Q: What does r2SCAN+rVV10 give for the Ga2O3 analogue of monolayer α-In2Se3 (uniform polarization reversal, lattice kept fixed, initial structure has the fourfold metal at the bottom and the sixfold at the top, s = all-atom arc length along the path) (remark: not checked against measurements)?
A: The voltage of the top-side vacuum with respect to the bottom-side vacuum at a path length s of 1.87 Å is 0.00 V.